DFT results

## reaction TaCpN* + H* → TaN* + CpH* on N-terminated ε-TaN(10-11)
rev-vdW-DF2 results
remark: this method puts whole depositions too far uphill
reaction energy (each species adsorbed separately): 1.36 eV

## cyclo[C(CH3)(O)CHCCHCH]* → cyclo[C(CH3)(O)CHCCCH]* + H* on Rh(100)
RPBE//rev-vdW-DF2 results
remark: not checked against measurements
reaction energy (each species adsorbed separately): 0.17 eV

## CH3CN* → CH2CN* + H* on the Ni/Si-terminated NiSi(010) surface (lattice parameters b < a < c)
rev-vdW-DF2 results
remark: not checked against measurements
reaction energy (each species adsorbed separately): 0.14 eV

## H2O(a) → OH(a) + H(a) on the Mo(321) surface with a preadsorbed fluorine density of 10.8 atoms/nm², slab cell with a surface area of 1.11 nm²
RPBE//rev-vdW-DF2 results
remark: not checked against measurements
reaction energy (each species adsorbed separately): -0.48 eV

## Si(110):F with one F per top Si, etch step Br(g) → Br (on its neighbour Si), with the surface's Si-Si parted (the first reaction of Br• near the Si-Si chain bond of (*Si)(*SiF)2SiF), 1.25 nm² slab cell
HSE06-D3(BJ)//r2SCAN+rVV10 with a ωB97M-V cluster correction results
remark: not checked against measurements; without the halogen atom's spin-orbit coupling
reaction energy (from the separated reactants to the product): -1.08 eV

## elementary step Al(CH3)2Cl* + NiCl2* → Al(CH3)2Cl2* + NiCl* on Al-terminated Ni2Al3(10-11)
r2SCAN+rVV10//rev-vdW-DF2 results
remark: this method puts whole depositions too far uphill
reaction energy (each species adsorbed separately): 0.16 eV

## amorphous HfSiO4, reaction Hf-O + HBr → Hf-Br + H-O of one molecule with one Hf-O bond, at one 2.01 Å bond picked for a low transition state, with the attacked Hf bonded to 6 O, and the leaving O to 1 Si and 1 Hf at an angle of 103° to the bond
PBE0-D3(BJ) on r2SCAN+rVV10 geometries results
remark: the same calculation in r2SCAN+rVV10 missed its lab check on reaction energies; a learned potential made the glass; other bonds change too; the search is unsure in glasses with a metal; the molecule falls apart with no barrier; the attacked bond doesn't fully break
reaction energy (from the free gas and the empty glass, negative if favourable): -0.81 eV

## elementary step HCOOH* + * → HCOO* + H* on Ir(100)
rev-vdW-DF2 results
remark: not checked against measurements
reaction energy (each species adsorbed separately): -0.80 eV

## otherwise uncovered (110) surface of InSb, reaction CH3* + H* → CH4(g) (recombinative desorption) at two bonded surface atoms (In-CH3 and Sb-H), in-plane supercell area 1.80 nm²
r2SCAN+rVV10 results
remark: not checked against measurements
reaction energy (to the separated products): -0.70 eV
reaction energy (to the adsorbed products, before desorption): -0.89 eV
desorption energy of the gaseous product: 0.19 eV

## amorphous SiO2 with a surface OH density of 4.1 nm⁻², reaction O-H* + O-Al(OH)2* → (O)2Al(OH)* + H2O (condensation; following O-H* + AlMe3 → O-AlMe2* + CH4 and then O-AlMe2* + H2O → O-AlMe(OH)* + CH4 and then O-AlMe(OH)* + H2O → O-Al(OH)2* + CH4; the grafted Al is bonded to one O and one OH of the surface), A_cell = 1.45 nm²
RPBE//r2SCAN+rVV10 results
remark: not checked against measurements; one patch of a glass that a learned potential made
reaction energy (to the separated products): 1.23 eV
reaction energy (to the separated products, at the best site found): 0.98 eV
reaction energy (to the adsorbed products, before desorption): 0.06 eV
desorption energy of the gaseous product: 1.17 eV

## SiF2I(ads) → SiFI(ads) + F(ads) on HfSi(210) (Si termination, b < c < a setting)
RPBE//rev-vdW-DF2 results
remark: not checked against measurements
reaction energy (each species adsorbed separately): -0.12 eV

## Si3H8* → SiH3SiH2* + SiH3* on NiSi2(111) with Si termination and a CH2CHCH2 precoverage of 5.2 per nm², slab cell with a surface area of 1.15 nm²
rev-vdW-DF2 results
remark: not checked against measurements; the surface itself rearranges; the layer rearranges into a higher form than its reference, and a lower one may exist; the layer has a lower arrangement that the search missed; the search may have missed a lower arrangement of the layer
reaction energy (each species adsorbed separately): 0.30 eV

## bond-breaking step CH2CCHNCH* → CH2CCHN* + CH* on the Al/Cu-terminated (101) slab of θ-CuAl2
r2SCAN+rVV10//rev-vdW-DF2 results
remark: not checked against measurements; the surface itself rearranges
reaction energy (each species adsorbed separately): -0.26 eV

## porous organosilicate glass (SiCOH) with two methyl groups to three Si (modelled as Si27C18O45H54), reaction Si-CH3 + H2S → Si-SH + CH4 of one molecule with one Si-CH3 bond, lowest found in a search over such bonds
r2SCAN+rVV10 results
remark: this method missed its lab check on reaction energies; the glass is a bond-switching model
reaction energy (from the free gas and the empty glass, with the by-product removed to the gas, negative if favourable): -0.74 eV

## 4H-SiC(000-1) with one H on each top C atom, etch step (*Si)3CH + I(g) → (*Si)3C• + HI(g) (I• taking H), 0.98 nm² slab cell
HSE06-D3(BJ)//r2SCAN+rVV10 results
remark: not checked against measurements; on the hexagonally stacked one of this polytype's two terraces; without the halogen atom's spin-orbit coupling
reaction energy (from the separated reactants to the separated products): 1.07 eV

## silicon-rich hydrogenated amorphous silicon nitride (SiN:H) with 13% H (modelled as Si52N56H16), reaction Si-N + HCl → Si-Cl + H-N of one molecule with one Si-N bond, at one 1.76 Å bond picked for a low transition state, with the attacked Si bonded to 3 N and 1 Si, and the leaving N to 3 Si at angles of 106° and 117° to the bond
r2SCAN+rVV10 results
remark: this method missed its lab check on reaction energies; the glass is a bond-switching model; the attacked bond doesn't fully break
reaction energy (from the free gas and the empty glass, negative if favourable): -0.38 eV

## surface site with coordination number 5 on α-AlF3(01-12), ligand transfer F* + BCl3 → Cl* + BFCl2, which hands Cl to a top Al atom (originally bonded to 5 F), 1.92 nm² slab cell
RPBE//r2SCAN+rVV10 results
remark: not checked against measurements; the ligand ends on another atom
reaction energy (from the most strongly bound state found to the separated products): 0.04 eV

## dissociation of adsorbed CH2NC into adsorbed CHNC and H on the Al/Ru-terminated RuAl(110) surface
rev-vdW-DF2 results
remark: not checked against measurements
reaction energy (each species adsorbed separately): -0.15 eV

## mono-H diamond(100)-(2×1), one H per dimer atom, etch step (*C)2(*CH)CH + O(g) → (*C)2(*CH)C• + OH(g) (O• taking H), 1.01 nm² slab cell
HSE06-D3(BJ)//r2SCAN+rVV10 results
remark: not checked against measurements; other bonds change too
reaction energy (from the separated reactants to the separated products): 0.05 eV
reaction energy (from the separated reactants to the adsorbed products, before desorption): -0.96 eV
desorption energy of the gaseous product: 1.01 eV

## decomposition of Al(Me-amd)(C2H5)* to Al(C2H5)* + Me-amd* on the Al-terminated (100) face of NiAl, Me-amd: N,N'-dimethylacetamidinate
rev-vdW-DF2 results
remark: this method puts whole depositions too far uphill
reaction energy (each species adsorbed separately): -0.11 eV

## HCN* → CH* + N* on the Al-terminated D0₂₃ ZrAl3(110) surface
r2SCAN+rVV10//rev-vdW-DF2 results
remark: not checked against measurements
reaction energy (each species adsorbed separately): -1.13 eV

## dissociation of adsorbed HfH(NH2)F into adsorbed HfH(NH2) and F on the Hf/N-terminated HfN(100) surface
r2SCAN+rVV10//rev-vdW-DF2 results
remark: this method puts whole depositions too far uphill
reaction energy (each species adsorbed separately): 0.31 eV

## the reaction Ti(N(CH3)2)3(Cp)* + H* → Ti(N(CH3)2)2(Cp)* + HN(CH3)2* on N/Ti-terminated TiN(100)
RPBE//rev-vdW-DF2 results
remark: this method puts whole depositions too far uphill
reaction energy (each species adsorbed separately): -2.00 eV

## reaction Sc(Me-amd)Cp2* + H* → ScCp2* + HMe-amd* on Sc/Si-terminated ScSi(010) (axes c < a < b), HMe-amd: N,N'-dimethylacetamidine, Me-amd: N,N'-dimethylacetamidinate
r2SCAN+rVV10//rev-vdW-DF2 results
remark: this method puts whole depositions too far uphill; an adsorbate's ring lies on the surface, and has nearly left its metal
reaction energy (each species adsorbed separately): 1.14 eV

## clean GaAs(001) with the β2(2×4) reconstruction, reaction Sb(CH3)3(g) → Sb(CH3)2* + CH3* (dissociative adsorption) at the two atoms of one dimer (bare As and bare As), for a top dimer in a 2.55 nm² periodic cell
RPBE//r2SCAN+rVV10 results
remark: not checked against measurements
reaction energy (from the separated reactants to the product): 1.65 eV
reaction energy (from the separated reactants to the product, at the best site found): 0.58 eV

## clean Ge(001)-(2×1) apart from the reaction site, reaction SH* → S* + H* (decomposition of an adsorbed fragment; the group's H moves to a surface Ge atom that is bonded to its site, and its S atom bonds to a surface Ge atom that is two bonds from its site) at neighbouring atoms of two dimers in one row (Ge-SH and Ge-H), in-plane supercell area 2.56 nm²
RPBE//r2SCAN+rVV10 results
remark: not checked against measurements
reaction energy (to the product, at the best site found): 0.11 eV

## hydroxylated m-HfO2(001) with 7.6 bridging OH per nm², reaction O-H* + (O)2Zr(C5H5)(NMe2)* → (O)3Zr(C5H5)* + HNMe2 (later ligand exchange; following O-H* + ZrCp(NMe2)3 → O-Zr(C5H5)(NMe2)2* + HNMe2 and then O-H* + O-Zr(C5H5)(NMe2)2* → (O)2Zr(C5H5)(NMe2)* + HNMe2; the grafted Zr is bonded to three O of the surface), A_cell = 1.06 nm²
HSE06-D3(BJ)//r2SCAN+rVV10 results
remark: not checked against measurements
reaction energy (to the separated products): 1.85 eV
reaction energy (to the separated products, at the best site found): 0.62 eV
reaction energy (to the adsorbed products, before desorption): 0.60 eV
desorption energy of the gaseous product: 1.25 eV

## bond cleavage in CH3CH2I* yielding C2H5* and I* on the (0001) facet of Ru after preadsorption of 1.9 C5H4Et per nm², slab cell with a surface area of 1.59 nm²
rev-vdW-DF2 results
remark: not checked against measurements
reaction energy (each species adsorbed separately): -1.32 eV

## amorphous Hf2Si2O5N2, reaction Si-N + HCl → Si-Cl + H-N of one molecule with one Si-N bond, at one 1.75 Å bond picked for a low transition state, with the attacked Si bonded to 2 O and 2 N, and the leaving N to 3 Si at angles of 110° and 120° to the bond
rev-vdW-DF2 on r2SCAN+rVV10 geometries results
remark: the same calculation in r2SCAN+rVV10 missed its lab check on reaction energies; a learned potential made the glass; other bonds change too; the search is unsure in glasses with a metal; the attacked bond doesn't fully break
reaction energy (from the free gas and the empty glass, negative if favourable): 0.58 eV

## reaction P(CH3)2* → PCH3* + CH3* on Al/Cu-terminated η2-CuAl(001) (axes b < c < a)
RPBE//rev-vdW-DF2 results
remark: not checked against measurements
reaction energy (each species adsorbed separately): -0.18 eV

## elementary step BF2* + * → BF* + F* on Pt(111)
rev-vdW-DF2 results
remark: not checked against measurements
reaction energy (each species adsorbed separately): 1.10 eV

## bond scission step CHCCHCC* → CCCHCC* + H* on the Al/Co-terminated (110) facet of CoAl at an initial coverage of 4.4 O* per nm², slab cell with a surface area of 0.91 nm²
rev-vdW-DF2 results
remark: not checked against measurements; the layer rearranges into a lower form than its reference
reaction energy (each species adsorbed separately): -0.37 eV